Computed values

compound, space group, case, theory, remark, result
α-cristobalite SiO2(101) slab terminated by 2.4 Me3SiO and 2.4 OH groups per nm² of surface, -, "Cl atom (bonded to Al) of intact adsorbed AlMe2Cl, θ = 0.61 nm⁻²", HSE06 ΔSCF on r2SCAN+rVV10 geometries, not checked against measurements; one of several forms of this termination, core-level Cl 2p3/2 binding-energy shift (relative to Cl bonded to Al in gaseous AlMe2Cl) -2.14 eV
gallium nitride (GaN), P6_3mc, "interstitial sodium at an IDB*-type inversion domain boundary on the (10-10) plane, defect charge of +1", HSE06 on r2SCAN geometries, not checked against measurements, segregation energy at the lowest-energy site in the fault (negative = bound) -1.146 eV
"bare, unpassivated amorphous InGaZnO4", -, "C atom (bonded to 3 H and C; one of 3 alike) of intact adsorbed dicobalt hexacarbonyl tert-butylacetylene, θ = 0.86 nm⁻²", HSE06 ΔSCF on r2SCAN+rVV10 geometries, "its lab check passed, but had no case like this; one small patch, and a learned potential made the glass", "C 1s binding energy (referenced to the vacuum level of the adsorbate-free surface, calibrated to one measured line) 290.29 eV"
α-quartz GeO2, P3_121, "B at the Ge position, charge +1, spin 1, about C1 symmetry, nucleus: O with 1 B at 1.56 Å and 1 Ge at 1.90 Å, with the most spin", r2SCAN on HSE06 geometries, "a lower, rearranged state exists; the sign means little, as η is near 1", ¹⁷O quadrupole coupling constant -10.2 MHz
N_O in amorphous In-Zn oxide (In:Zn = 2:1), -, "on a fourfold O site with Zn (1.96, 2.04 Å) and In (2.13, 2.20 Å) neighbors in the pristine host, Fermi energy at the conduction band edge, with respect to ½N2 and ½O2", HSE, "a learned potential made the glass; not checked against measurements, and a related check on crystals missed; a single hole may be bound too weakly; one site in one model", "defect formation energy, q = 0 4.98 eV"
"a 5-atom Ni cluster on hydroxylated α-Al2O3(0001), with 15.3 bridging OH per nm²", -, "lowest form found, unreacted with the surface", r2SCAN+rVV10, this method missed its lab check; a much lower form may have been missed, cluster binding energy per atom vs. separated adatoms on the surface (positive = bound) 1.50 eV; energy per atom relative to the bulk metal 2.14 eV; binding energy per atom relative to free atoms (positive = bound) 2.71 eV; energy required to break up into separate 3- and 2-atom clusters on the surface 2.80 eV
CH3CCH adsorbed on the N/Ti-terminated TiN(100) surface, -, -, RPBE//rev-vdW-DF2, the same calculation in rev-vdW-DF2 missed its lab check, adsorption energy (negative values indicate binding) 0.21 eV; formation energy relative to CH4(g) and H2(g) 5.17 eV
H-terminated Ge(001)-(2×1) under −3.0% in-plane strain, -, "reaction H* + H* → H2(g) (recombinative desorption; both atoms leave one Ge atom) with both atoms from the first of two neighbouring top atoms that aren't dimerised (GeH-H and GeH-H), 2.41 nm² surface cell", transition-state theory on ωB97M-V//r2SCAN+rVV10, r2SCAN+rVV10 missed its lab check on barriers, common logarithm of the reaction rate constant over the barrier (s⁻¹) at T = 300 °C -1.7; common logarithm of the reaction rate constant over the barrier (s⁻¹) at T = 400 °C 0.6; common logarithm of the reaction rate constant over the barrier (s⁻¹) at T = 500 °C 2.3
monoclinic ZrO2, P2_1/c, "O monovacancy, at the O site with 4 Zr neighbors (average distance 2.21 Å), spin moment 0 μB in the 0 charge state and 1 μB in the -1 charge state", DD-r2SCAN, such values missed their lab check, vertical photoionization energy for electron emission from charge state -1 1.36 eV
the aqueous equilibrium [FeCl2(H2O)4] ⇌ [FeCl2(OH)(H2O)]⁻ + 2 H2O + H⁺, -, -, PBE0-D3(BJ)/SMD//B3LYP-D4 with 12 explicit outer waters, the same calculation in ωB97M-V/SMD missed its lab check; the method's mean absolute error on like measurements is 2.2 log units, "dissociation constant (pKa, 25 °C) 7.7"
polar dissociation of an isolated InClI2 molecule to InI2⁺ and Cl⁻ by electron impact, -, -, ωB97M-V//ωB97X-D3(BJ), not checked against measurements, reaction threshold energy from thermochemistry at 0 K 7.44 eV
Σ5 (310)[001] symmetric tilt grain boundary in bcc Mo, -, "52-site bicrystal, 5.2 Å wide at its narrowest, GBs every 13 Å, 450 eV basis cutoff, strained along the GB normal at 0 K with lateral lattice constants fixed, ε = 0 at the pristine bicrystal length, positive = tensile", RPBE, -, normal stress under 0% tensile strain -0.6 GPa; normal stress under 3% tensile strain 9.7 GPa; normal stress under 6% tensile strain 17.8 GPa; normal stress under 9% tensile strain 24.0 GPa; normal stress under 10.5% tensile strain 26.5 GPa
the aqueous cleavage of the Si-Br bond of SiH3-Br by HF2⁻, -, "3 further explicit waters, etchant at 1 mol/L, associative path", r2SCAN-D4/SMD//B3LYP-D4, "this method missed its lab check; no saddle was found, so a constrained structure stands in for it", "ΔG of TS2 vs. separated reactants (Si–Br cleavage, 25 °C) -12.0 kJ mol⁻¹"
zinc blende BP, F-43m, "H at the P position, charge q = 0, with off-site relaxation of H", HSE06 (partly with r2SCAN force constants) + T-matrix and Boltzmann transport, "the same calculation in r2SCAN missed its lab check; from a small supercell, whose images affect the defect strongly", "defect concentration giving Δκ_L/κ_L,0 = −10% at room temperature 1.9e+18 cm⁻³; defect concentration giving Δκ_L/κ_L,0 = −50% at room temperature 2.8e+19 cm⁻³"
amorphous WO3 with 4.1 × 10¹⁴ OH/cm² (model of W native oxide), -, "reaction [C4H12NSi]H* + Ru(EtCp)2 → [C4H12NSi]Ru(EtCp)* + EtCpH (Ru(EtCp)2 = bis(ethylcyclopentadienyl)ruthenium) at a full inhibitor layer of bis(dimethylamino)dimethylsilane (bound by SiMe2(NMe2)2 + 2 H* → SiC4H13N* + C2H7N; 2.0 per nm²), 1.46 nm² supercell", optB88-vdW//r2SCAN+rVV10, "not checked against measurements; a structure isn't fully relaxed; from a constrained structure, not a true saddle; one patch of a glass that a learned potential made", energy of the transition state with respect to the separated reactants 3.68 eV; surface reaction barrier starting from the adsorbed state 4.72 eV
Si dangling bond (backed by two Si and one O) with P in place of the Si near the interface of HfO2/SiO2 on Si(001), -, "bottom interface Si(001)/SiO2, no. 4, 0.5 Å on the Si side", r²SCAN, one site in one model; shallow levels aren't counted, stable defect charge state q from VBM to CBM of Si 0.00 e
hexagonal MoSi2, -, Cl at the Si position, r²SCAN, -, "shortest Cl–Mo separation, defect charge -1 2.44 Å; displacement of Cl from the lattice site in charge state -1 0.31 Å; shortest Cl–Mo separation, defect charge -3 2.37 Å; displacement of Cl from the lattice site in charge state -3 0.32 Å"
bare Rh(111) slab, -, "Co atom (in C10H10Co2O4; bonded to 4 C and H, and to 2 Rh of the surface) of reacted dicobalt hexacarbonyl tert-butylacetylene (split into C10H10Co2O4 (on Rh) and 2 × CO (on Rh)), θ = 1.01 nm⁻²", r2SCAN on r2SCAN+rVV10 geometries, other products may be lower, "ground-state Bader charge of Co 0.55 e; Bader charge on Co in the core-hole state, including the charge of the hole 0.40 e; Bader electrons gained by the adsorbate upon core-hole creation (overestimates the charge transfer) 0.98"
Al-doped 180° (010) domain wall (Al on the Hf site) in the polar orthorhombic Pca2_1 phase of Hf0.5Zr0.5O2, -, "opposite sign of tetragonal distortion in the two domains, no polar-layer offset, local Pbca structure, cations layered along [001], defect of charge -1 at fractional coordinates (0, 0, 0) of the paraelectric parent, wall area 53 Å² per defect, oxygen crosses the cation plane as the wall moves", r2SCAN+rVV10, not checked against measurements, "DW migration barrier, defect-free, same wall area 0.743 eV"
amorphous Si3N4 with 4.3×10¹⁴ cm⁻² NH2 and 4.3×10¹⁴ cm⁻² NH, -, "bis(acetylacetonato)dioxomolybdenum adsorbed on a full inhibitor layer of acetylacetone (enol) (bound by Hacac + NH2* → C5H7O2* + NH3; 3.4 per nm²), 1.16 nm² supercell", transition-state theory on r2SCAN+rVV10, not checked against measurements; crowded by its periodic images; one patch of a glass that a learned potential made; the slab has a lower form; with estimated vibrations, Arrhenius activation energy of molecular desorption at 250 °C 0.98 eV; log10 of the prefactor of molecular desorption in s⁻¹ at 250 °C 18.6; log10 of the molecular desorption rate constant in s⁻¹ at 150 °C 6.9; log10 of the molecular desorption rate constant in s⁻¹ at 250 °C 9.1; log10 of the molecular desorption rate constant in s⁻¹ at 350 °C 10.6
gaseous CrBr4, -, name: chromium tetrabromide, ωB97M-V//ωB97X-D3(BJ), "not checked against measurements; unsure, as CCSD(T) disagrees; the double hybrid and the other functionals disagree; spin-contaminated", IE_v 10.19 eV
interstitial hydrogen in amorphous indium gallium zinc oxide (In:Ga:Zn = 4:1:1), -, "174-atom model no. 7, E_F = E_CBM, chemical potential from ½H2", DD-PBE0, a learned potential made the glass; not checked against measurements, "lowest formation energy over sites at charge -1, considering only hydride configurations at -1 0.25 eV"
gas-phase ion-pair formation e⁻ + W(vinyl)Cl5 → W(vinyl)Cl4⁺ + Cl⁻ + e⁻, -, -, PBE0-D3(BJ)//ωB97X-D3(BJ), not checked against measurements, reaction threshold energy from thermochemistry at 0 K 6.50 eV
a shorted capacitor of polar (Pca21) Hf0.5Zr0.5O2 (001) between Si-ended CoSi2(001) electrodes, -, "16 cation planes thick, ordered alloy, fluorite-type CoSi2 strained to fit the film, abrupt single-domain model, polarization counted from cubic fluorite", r2SCAN+rVV10, not checked against measurements; the electrode is strained by up to 5.1%, out-of-plane electric field E_film (negative if opposed to the polarization P) -0.1 MV/cm
amorphous Ga-Zn-O with Ga:Zn = 1:1, -, "O atom (bonded to 2 Ga and 2 Zn; to 2 Ga and 1 Zn without the defect; 2.87 Å from the defect) at an O vacancy holding one H (charge +1; as H on metal; the missing O was bonded to 1 Ga and 3 Zn; nearest metals Zn at 1.7 Å, Zn at 1.8 Å, Zn at 2.6 Å, Ga at 3.2 Å and Ga at 3.2 Å)", HSE06 on r2SCAN geometries, such values missed their lab check; a learned potential made the glass; includes a lasting rearrangement of the glass, electric quadrupole coupling constant C_Q of the O-17 nucleus -4.55 MHz
amorphous In-Ga-Zn oxide (In:Ga:Zn = 3:1:2), -, "In atom (bonded to 5 O at 2.06 to 2.31 Å), defect-free, quenched sample 5", HSE06 on r2SCAN geometries, "such values missed their lab check, which had only other elements; a learned potential made the glass; the sign means little, as η is near 1", ¹¹⁵In NMR quadrupolar coupling parameter C_Q 127 MHz
gaseous WCl2, -, name: tungsten dichloride, PBE0-D3(BJ)//ωB97X-D3(BJ), a ground state's spin is unsure, spin-state splitting E_triplet − E_quintet (no ZPE) 0.47 eV
the gas-phase dissociative ionization e⁻ + MoH2Cl2 → MoH2Cl⁺ (rearranged) + Cl + 2 e⁻, -, -, PBE0-D3(BJ)//ωB97X-D3(BJ), not checked against measurements, reaction threshold energy from thermochemistry at 0 K 12.01 eV
removal of one hydrogen atom from an isolated CHClBr molecule to leave CClBr, -, -, r2SCAN-D4//ωB97X-D3(BJ), not checked against measurements, bond dissociation energy (BDE) at 0 K 3.79 eV
reaction AlH(Cp)* → AlH* + (Cp)* on Al-terminated Al3Ta(110), -, -, harmonic transition-state theory on optB88-vdW//rev-vdW-DF2, the same calculation in rev-vdW-DF2 missed its lab check on barriers; the saddle has no imaginary mode on a rigid slab, decadic logarithm of the forward rate coefficient in s⁻¹ at 200 °C 5.4; decadic logarithm of the forward rate coefficient in s⁻¹ at 300 °C 6.7; decadic logarithm of the forward rate coefficient in s⁻¹ at 400 °C 7.7; log10 of the backward rate constant in site⁻¹ s⁻¹ at 300 °C and unit coverages 10.8
an isolated pair of neutral Ti and Hf atoms, -, "lowest electronic state found, spin-unrestricted", scalar-relativistic CCSD(T), unlike r2SCAN's, excess of α over β electrons at an interatomic distance of 1.3 Å 2; excess of α over β electrons at an interatomic distance of 1.4 Å 2; excess of α over β electrons at an interatomic distance of 1.5 Å 2; excess of α over β electrons at an interatomic distance of 1.6 Å 2
bare Co(0001) slab, -, "surface Co atom (bonded to H and 9 Co; level with the adsorbate-free surface's top heavy atom; one of 2 alike) beside reacted SiH4 (split into SiH3 (on Co) and H (on Co)), θ = 1.19 nm⁻²", PBEsol ΔSCF on r2SCAN+rVV10 geometries, "its lab check passed, but had no case like this; other products may be lower; about the mean of a spin-split line", Co 2p3/2 core-level shift with respect to the substrate line -0.16 eV